Calculated properties

PBEsol predicts that Sn diffusion in bulk hcp Ru (remark: the same calculation in r2SCAN missed its lab check) has a relative energy of substitutional Sn, referenced to the most stable Sn state there of 0.00 eV and an energy of the Sn–vacancy complex on Ru sites above the most stable Sn configuration there of 2.44 eV.